Computed values

## Ag₄AuF₅ (Immm)
hybrid DFT (HSE06) results
maximum absolute local magnetic moment on Ag (atomic-sphere integration): 0.26 Bohr magnetons

## Ag2Zn2F7 (Fd-3m)
hybrid DFT (HSE06) results
maximum absolute local magnetic moment on Ag (atomic-sphere integration): 0.35 Bohr magnetons
maximum absolute local magnetic moment on F (atomic-sphere integration): 0.19 Bohr magnetons

## Hf3TeBr7 (Cm)
hybrid DFT (HSE06) results
maximum absolute local magnetic moment on Hf (atomic-sphere integration): 0.38 Bohr magnetons

## Ca₂ScWO₆ (C2/m)
hybrid DFT (HSE06) results
maximum absolute local magnetic moment on W (atomic-sphere integration): 0.40 Bohr magnetons

## BiGaCrO₅ (C2/c)
hybrid DFT (HSE06) results
maximum absolute local magnetic moment on Cr (atomic-sphere integration): 1.74 Bohr magnetons
maximum absolute local magnetic moment on O (atomic-sphere integration): 0.11 Bohr magnetons

## C₁₄H₂₀CuN₁₀O₈ (P-1)
hybrid DFT (HSE06) results
maximum absolute local magnetic moment on Cu (atomic-sphere integration): 0.75 Bohr magnetons

## TlBe2WF8 (R-3)
hybrid DFT (HSE06) results
maximum absolute local magnetic moment on W (atomic-sphere integration): 1.53 Bohr magnetons

## V(BF4)F (C2/c)
hybrid DFT (HSE06) results
maximum absolute local magnetic moment on V (atomic-sphere integration): 2.23 Bohr magnetons

## CsCe₂Cl₆ (P-31m)
hybrid DFT (HSE06) results
maximum absolute local magnetic moment on Ce (atomic-sphere integration): 1.28 Bohr magnetons

## Au₃(AsF₆)₂F₆ (P2₁/c)
hybrid DFT (HSE06) results
maximum absolute local magnetic moment on Au (atomic-sphere integration): 0.61 Bohr magnetons

## PbCu₂(AsO₄)(OH)₃·2H₂O (P2₁/c)
hybrid DFT (HSE06) results
maximum absolute local magnetic moment on Cu (atomic-sphere integration): 0.76 Bohr magnetons

## Ca₃EuMn₂O₈ (P4mm)
hybrid DFT (HSE06) results
maximum absolute local magnetic moment on Eu (atomic-sphere integration): 6.12 Bohr magnetons
maximum absolute local magnetic moment on Mn (atomic-sphere integration): 2.95 Bohr magnetons

## BaNb10SiO19 (P63)
hybrid DFT (HSE06) results
maximum absolute local magnetic moment on Nb (atomic-sphere integration): 0.27 Bohr magnetons

## Mn₂AuBr₈ (C2/m)
hybrid DFT (HSE06) results
maximum absolute local magnetic moment on Mn (atomic-sphere integration): 4.28 Bohr magnetons

## SnV₂WO₈ (Cmmm)
hybrid DFT (HSE06) results
maximum absolute local magnetic moment on V (atomic-sphere integration): 1.53 Bohr magnetons

## BaSr₂Mn₂Si₄O₁₄ (C2)
hybrid DFT (HSE06) results
maximum absolute local magnetic moment on Mn (atomic-sphere integration): 3.32 Bohr magnetons